Computed values

| crystal | symmetry | case | method | remark | lowest plasmon excitation energy (polarization-averaged or polarized along the best-conducting direction) [eV] |
|---|---|---|---|---|---|
| ZrFe<sub>2</sub>Si<sub>2</sub> (zirconium iron silicide) | I4/mmm | - | r2SCAN, for the best-conducting or the mean polarisation | above a zero of ε1 at 0.60 eV that is too damped to count | 19.11 |
| InGaS (indium gallium sulfide) | P-3m1 | - | r2SCAN+rVV10, for the best-conducting or the mean polarisation | above a zero of ε1 at 3.24 eV that is too damped to count | 14.45 |
| Ti3IrC2 | P63/mmc | - | r2SCAN, for the best-conducting or the mean polarisation | above a zero of ε1 at 0.54 eV that is too damped to count | 11.88 |
| LiSnSb (lithium tin antimonide) | F-43m | wavelength: 300, thickness: 10 | PBEsol, for the best-conducting or the mean polarisation | - | 4.32 |
| AsCdSb<sub>8</sub> | R-3m | - | r2SCAN+rVV10, for the best-conducting or the mean polarisation | - | 16.55 |
| Mg-Mo-Pt compound MgMo<sub>2</sub>Pt | F-43m | - | r2SCAN, for the best-conducting or the mean polarisation | - | 13.08 |
| SrAs (strontium arsenide) | R-3m | wavelength: 633, thickness: 10 | r2SCAN+rVV10, for the best-conducting or the mean polarisation | above a zero of ε1 at 0.30 eV that is too damped to count | 6.99 |
| TlBa<sub>2</sub>PbO<sub>6</sub> (thallium barium lead oxide) | R-3 | wavelength: 633, thickness: 200 | PBEsol, for the best-conducting or the mean polarisation | - | 21.96 |